ωB97M-V/SMD//B3LYP-D4 gives the attack of aqueous F⁻, accompanied by NH$_4$⁺, on SiGe (modeled by the GeH$_2$(SiH$_3$)-SiH$_3$ cluster) with rupture of the Ge–Si bond (explicit solvation by 3 extra waters, 1 molar etchant in preassociated form, direct channel, not via an adduct) (remark: this method missed its lab check; the change with temperature is unreliable; ωB97M-V's barriers for Ge and SiGe are far above those from measured etch rates) a largest free energy barrier at 80 °C measured from the reactants or any preceding minimum of 178.3 kJ/mol and a log10 of the per-bond transition state theory rate in s⁻¹ at 80 °C with 1 M preformed etchant complex of -13.5.
ωB97M-V/SMD//B3LYP-D4 gives the aqueous cleavage of the In-O bond of In(OH)2(H2O)-OZn(OH)(H2O)2 (a cluster model of an oxide of In, Ga, Zn or Sn, such as IGZO or ITO) by oxalic acid (explicit solvation by 3 further H2O, 1 mol dm⁻³ etchant, mechanism in which the metal first coordinates the new ligand) (remark: this method missed its lab check; the change with temperature is unreliable; the metal has fewer neighbors than in many solids, so may react far more easily than its film; the metal may hold too few waters; ωB97M-V's barriers on metals are below measured ones; forms with a further bridge, which can be much lower, were left out) a largest free energy barrier at 80 °C measured from the reactants or any preceding minimum of 43.5 kJ/mol and a log₁₀(k$_{TST}$/s⁻¹) per bond (80 °C, [etchant] = 1 M) of 6.4.
ωB97M-V/SMD//B3LYP-D4 gives hydrolysis of Si(OSiH$_3$)F$_2$–OSiH$_3$ (a cluster mimicking SiO$_2$) at the Si–O bond promoted by NH$_3$(aq) (3 extra explicit H2O, [etchant] = 1 M, associative pathway) (remark: this method missed its lab check; the change with temperature is unreliable) a largest free energy barrier at 80 °C measured from the reactants or any preceding minimum of 59.5 kJ/mol and a log₁₀(k$_{TST}$/s⁻¹) per bond (80 °C, [etchant] = 1 M) of 4.1.
ωB97M-V/SMD//B3LYP-D4 gives water-induced Ge–O bond scission in the SiGe-oxide model cluster Ge(OH)$_3$-OSiH$_3$ in aqueous media (model with 3 extra explicit waters, reacting associatively in pure water) (remark: this method missed its lab check; the change with temperature is unreliable) a largest free energy barrier at 80 °C measured from the reactants or any preceding minimum of 63.1 kJ/mol, a log10 of the pseudo-first-order Eyring rate constant per bond in s⁻¹ at 80 °C in pure water of 3.5, a largest free energy barrier at 160 °C measured from the reactants or any preceding minimum of 79.6 kJ/mol and a log10 of the pseudo-first-order Eyring rate constant per bond in s⁻¹ at 160 °C in pure water of 3.4.
ωB97M-V/SMD//B3LYP-D4 predicts that H$_3$PO$_4$-mediated Ta–O bond scission in the Ta$_2$O$_5$ model cluster TaO(OH)$_2$-OTaO(OH)$_2$ in water (explicit solvation by 3 further H2O, 1 mol dm⁻³ etchant, mechanism in which the metal first coordinates the new ligand) (remark: this method missed its lab check; the change with temperature is unreliable; the metal has fewer neighbors than in many solids, so may react far more easily than its film; the metal may hold too few waters; ωB97M-V's barriers on metals are below measured ones; forms with a further bridge, which can be much lower, were left out) has an activation free energy at 80 °C (largest rise from the reactants or any earlier minimum, on or off the pathway) of 57.8 kJ/mol, a log₁₀(k$_{TST}$/s⁻¹) per bond (80 °C, [etchant] = 1 M) of 4.3, an activation free energy at 160 °C (largest rise from the reactants or any earlier minimum, on or off the pathway) of 59.6 kJ/mol and a log₁₀(k$_{TST}$/s⁻¹) per bond (160 °C, [etchant] = 1 M) of 5.8.
ωB97M-V/SMD//B3LYP-D4 predicts that the aqueous cleavage of the Ge-O bond of GeH2(GeH3)-OH (a cluster model of germanium) by HF with H3O⁺ (1 M pre-complexed etchant, +3 explicit H2O, associative route) (remark: this method missed its lab check; the change with temperature is unreliable; rough, as its top isn't a saddle) has a largest free energy barrier at 80 °C measured from the reactants or any preceding minimum of 23.8 kJ/mol and a log10 of the per-bond transition state theory rate in s⁻¹ at 80 °C with 1 M preformed etchant complex of 9.3.
ωB97M-V/SMD//B3LYP-D4 predicts that the splitting of the SiH(OH)-Si bond by H2O at a (100)-type edge atom of a water-solvated ten-atom silicon cage with dangling bonds saturated by hydrogen (3 additional explicit water molecules, pure water, direct pathway without an adduct) (remark: this method missed its lab check; the change with temperature is unreliable) has a largest free energy barrier at 80 °C measured from the reactants or any preceding minimum of 88.7 kJ/mol, a log10 of the pseudo-first-order Eyring rate constant per bond in s⁻¹ at 80 °C in pure water of -0.3, a largest free energy barrier at 160 °C measured from the reactants or any preceding minimum of 103.2 kJ/mol and a log10 of the pseudo-first-order Eyring rate constant per bond in s⁻¹ at 160 °C in pure water of 0.5.
ωB97M-V/SMD//B3LYP-D4 gives the wet-etch step in which aqueous OH⁻ breaks the Al-N bond of the AlN cluster model Al(OH)$_2$(H$_2$O)-NHAl(OH)$_2$(H$_2$O) (hydrolysis reaction, 3 additional explicit waters, etchant concentration 1 mol/L) (remark: this method missed its lab check; the change with temperature is unreliable; the metal has fewer neighbors than in many solids, so may react far more easily than its film; the metal may hold too few waters; ωB97M-V's barriers on metals are below measured ones; forms with a further bridge, which can be much lower, were left out) a largest free energy barrier at 80 °C measured from the reactants or any preceding minimum of 50.2 kJ/mol and a log₁₀(k$_{TST}$/s⁻¹) per bond (80 °C, [etchant] = 1 M) of 5.4.
ωB97M-V/SMD//B3LYP-D4 predicts that the aqueous cleavage of the Ge-Si bond of GeH3-SiH3 (a cluster model of SiGe) by OH⁻ (3 further explicit waters, etchant at 1 mol/L, direct path with no adduct) (remark: this method missed its lab check; the change with temperature is unreliable; ωB97M-V's barriers for Ge and SiGe are far above those from measured etch rates) has a largest free energy barrier at 80 °C measured from the reactants or any preceding minimum of 121.4 kJ/mol and a log₁₀(k$_{TST}$/s⁻¹) per bond (80 °C, [etchant] = 1 M) of -5.1.
ωB97M-V/SMD//B3LYP-D4 predicts that the wet-etch step in which aqueous OH⁻ breaks the V-O bond of the V$_2$O$_5$ cluster model VO(OH)$_2$-OVO(OH)$_2$ (hydrolysis reaction, 3 additional explicit waters, etchant concentration 1 mol/L) (remark: this method missed its lab check; the change with temperature is unreliable; the metal has fewer neighbors than in many solids, so may react far more easily than its film; the metal may hold too few waters; ωB97M-V's barriers on metals are below measured ones; forms with a further bridge, which can be much lower, were left out) has a largest free energy barrier at 80 °C measured from the reactants or any preceding minimum of 39.4 kJ/mol and a log₁₀(k$_{TST}$/s⁻¹) per bond (80 °C, [etchant] = 1 M) of 7.0.
ωB97M-V/SMD//B3LYP-D4 predicts that the aqueous oxidation of the Si-H bond of Si(AsH2)(SiH3)(OH)-H (a cluster model of silicon with arsenic) by HO2⁻ (microsolvated by 3 additional H2O, c(etchant) = 1 mol/L, oxidation in multiple steps) (remark: this method missed its lab check; the change with temperature is unreliable; probably too high, as this functional overestimates saddles with a long O-O bond) has a largest free energy barrier at 80 °C measured from the reactants or any preceding minimum of 76.4 kJ/mol and a log₁₀(k$_{TST}$/s⁻¹) per bond (80 °C, [etchant] = 1 M) of 1.6.
ωB97M-V/SMD//B3LYP-D4 gives the aqueous cleavage of the Si-O bond of Si(CH3)(OCH3)(CH2OC(O)(C(CH3)(=CH2)))-OCH3 by acid hydrolysis with H3O⁺ (3 extra explicit H2O, [etchant] = 1 M, associative pathway) (remark: this method missed its lab check; the change with temperature is unreliable; probably too high, as the hydronium must stay beside the bond) a largest free energy barrier at 80 °C measured from the reactants or any preceding minimum of 75.8 kJ/mol, a log₁₀(k$_{TST}$/s⁻¹) per bond (80 °C, [etchant] = 1 M) of 1.7, a largest free energy barrier at 160 °C measured from the reactants or any preceding minimum of 92.2 kJ/mol and a log₁₀(k$_{TST}$/s⁻¹) per bond (160 °C, [etchant] = 1 M) of 1.8.
ωB97M-V/SMD//B3LYP-D4 gives the silicon nitride wet-etch step in which water, aided by HF, cleaves the Si-N bond of the model cluster SiF$_3$-N(SiH$_3$)$_2$ in aqueous solution (3 extra explicit H2O, [etchant] = 1 M, associative pathway) (remark: this method missed its lab check; the change with temperature is unreliable; a structure keeps a stray imaginary mode; ωB97M-V's Si-N barriers are far below those from measured etch rates) a largest free energy barrier at 80 °C measured from the reactants or any preceding minimum of 71.7 kJ/mol and a log₁₀(k$_{TST}$/s⁻¹) per bond (80 °C, [etchant] = 1 M) of 2.3.
ωB97M-V/SMD//B3LYP-D4 gives H$_2$SO$_4$-mediated In–P bond scission in the InP model cluster In(OH)$_2$(H$_2$O)-PH$_2$ in water (3 additional explicit water molecules, 1 M preassociated etchant, incoming ligand binds to the metal first) (remark: this method missed its lab check; the change with temperature is unreliable; the metal has fewer neighbors than in many solids, so may react far more easily than its film; the metal may hold too few waters; ωB97M-V's barriers on metals are below measured ones) a largest free energy barrier at 80 °C measured from the reactants or any preceding minimum of 81.7 kJ/mol, a log10 of the per-bond transition state theory rate in s⁻¹ at 80 °C with 1 M preformed etchant complex of 0.8, a largest free energy barrier at 160 °C measured from the reactants or any preceding minimum of 80.1 kJ/mol and a log10 of the per-bond transition state theory rate in s⁻¹ at 160 °C with 1 M preformed etchant complex of 3.3.
ωB97M-V/SMD//B3LYP-D4 gives the aqueous cleavage of the Si-Si bond of SiH2-SiH2 in the ring SiH2(SiH2)3 (a cluster model of amorphous silicon) by HF2⁻ (3 further explicit waters, etchant at 1 mol/L, associative path) (remark: this method missed its lab check; the change with temperature is unreliable) a largest free energy barrier at 80 °C measured from the reactants or any preceding minimum of 65.1 kJ/mol and a log₁₀(k$_{TST}$/s⁻¹) per bond (80 °C, [etchant] = 1 M) of 3.2.
ωB97M-V/SMD//B3LYP-D4 gives the aqueous cleavage of the B-O bond of B(OH)2-OSi(OH)3 (a cluster model of borosilicate glass) by NH2OH (by its O) (3 further explicit waters, etchant at 1 mol/L, associative path) (remark: this method missed its lab check; the change with temperature is unreliable) a largest free energy barrier at 80 °C measured from the reactants or any preceding minimum of 61.0 kJ/mol and a log₁₀(k$_{TST}$/s⁻¹) per bond (80 °C, [etchant] = 1 M) of 3.8.
ωB97M-V/SMD//B3LYP-D4 predicts that the aqueous cleavage of the Si-N bond of Si(OH)-NH at a corner of the cage Si4(NH)6, whose other corners bear H (a cluster model of silicon nitride) by acid hydrolysis with H3O⁺ (3 extra explicit H2O, [etchant] = 1 M, associative pathway) (remark: this method missed its lab check; the change with temperature is unreliable; ωB97M-V's Si-N barriers are far below those from measured etch rates) has a largest free energy barrier at 80 °C measured from the reactants or any preceding minimum of 19.4 kJ/mol, a log₁₀(k$_{TST}$/s⁻¹) per bond (80 °C, [etchant] = 1 M) of 10.0, a largest free energy barrier at 160 °C measured from the reactants or any preceding minimum of 29.9 kJ/mol and a log₁₀(k$_{TST}$/s⁻¹) per bond (160 °C, [etchant] = 1 M) of 9.3.
ωB97M-V/SMD//B3LYP-D4 gives the Si(NH$_2$)(OH)$_2$-N(SiH$_3$)$_2$ + H$_3$PO$_4$ reaction in water (Si–N bond breaking, silicon nitride cluster model) (3 extra explicit H2O, [etchant] = 1 M, associative pathway) (remark: this method missed its lab check; the change with temperature is unreliable; probably overstates the barrier, as another protonated group would leave first; ωB97M-V's Si-N barriers are far below those from measured etch rates) a largest free energy barrier at 80 °C measured from the reactants or any preceding minimum of 48.9 kJ/mol, a log₁₀(k$_{TST}$/s⁻¹) per bond (80 °C, [etchant] = 1 M) of 5.6, a largest free energy barrier at 160 °C measured from the reactants or any preceding minimum of 59.3 kJ/mol and a log₁₀(k$_{TST}$/s⁻¹) per bond (160 °C, [etchant] = 1 M) of 5.8.
ωB97M-V/SMD//B3LYP-D4 gives Ge–H bond cleavage by F⁻ in the germanium cluster model GeH(GeH$_3$)F–H in aqueous solution (3 extra explicit H2O, [etchant] = 1 M, associative pathway) (remark: this method missed its lab check; the change with temperature is unreliable; a lower path may exist; ωB97M-V's barriers for Ge and SiGe are far above those from measured etch rates) a largest free energy barrier at 80 °C measured from the reactants or any preceding minimum of 174.1 kJ/mol and a log₁₀(k$_{TST}$/s⁻¹) per bond (80 °C, [etchant] = 1 M) of -12.9.
ωB97M-V/SMD//B3LYP-D4 predicts that the aqueous cleavage of the Si-O bond of Si(OH)3-OSi(OH)3 (a cluster model of SiO2) by H2O2 (keeping its O-O bond) (3 further explicit waters, etchant at 1 mol/L, associative path) (remark: this method missed its lab check; the change with temperature is unreliable) has a largest free energy barrier at 80 °C measured from the reactants or any preceding minimum of 87.8 kJ/mol and a log₁₀(k$_{TST}$/s⁻¹) per bond (80 °C, [etchant] = 1 M) of -0.1.
ωB97M-V/SMD//B3LYP-D4 gives the reaction Si(OH)F$_2$-OSiH$_3$ + HO$_2$⁻ (aq, Si-O cleavage, anion O-O bond kept, SiO$_2$ cluster model) (3 extra explicit H2O, [etchant] = 1 M, associative pathway) (remark: this method missed its lab check; the change with temperature is unreliable) an activation free energy at 80 °C (largest rise from the reactants or any earlier minimum, on or off the pathway) of 86.8 kJ/mol and a log₁₀(k$_{TST}$/s⁻¹) per bond (80 °C, [etchant] = 1 M) of 0.0.
ωB97M-V/SMD//B3LYP-D4 gives the wet-etch step in which aqueous OH⁻ breaks the Si-O bond of SiF$_2$-O in a SiF$_2$O(SiH$_2$O) ring model of strained SiO$_2$ (3 extra explicit H2O, [etchant] = 1 M, associative pathway) (remark: this method missed its lab check; the change with temperature is unreliable; rough, as its top isn't a saddle) a largest free energy barrier at 80 °C measured from the reactants or any preceding minimum of 45.1 kJ/mol and a log₁₀(k$_{TST}$/s⁻¹) per bond (80 °C, [etchant] = 1 M) of 6.2.
ωB97M-V/SMD//B3LYP-D4 gives the aqueous cleavage of the Si-N bond of Si(NH2)2F-NHSiH3 (a cluster model of silicon nitride) by acetic acid (3 extra explicit H2O, [etchant] = 1 M, associative pathway) (remark: this method missed its lab check; the change with temperature is unreliable; probably overstates the barrier, as another protonated group would leave first; ωB97M-V's Si-N barriers are far below those from measured etch rates) a largest free energy barrier at 80 °C measured from the reactants or any preceding minimum of 45.6 kJ/mol and a log₁₀(k$_{TST}$/s⁻¹) per bond (80 °C, [etchant] = 1 M) of 6.1.
ωB97M-V/SMD//B3LYP-D4 predicts that Hf–N bond scission in Hf(OH)$_3$-NHHf(OH)$_3$ (oxidized Hf nitride surface cluster) by aqueous HF in the presence of H$_3$O⁺ (3 additional explicit water molecules, 1 M preassociated etchant, incoming ligand binds to the metal first) (remark: this method missed its lab check; the change with temperature is unreliable; rough, as its top isn't a saddle; the metal has fewer neighbors than in many solids, so may react far more easily than its film; the metal may hold too few waters; ωB97M-V's barriers on metals are below measured ones; forms with a further bridge, which can be much lower, were left out) has a largest free energy barrier at 80 °C measured from the reactants or any preceding minimum of 68.9 kJ/mol and a log10 of the per-bond transition state theory rate in s⁻¹ at 80 °C with 1 M preformed etchant complex of 2.7.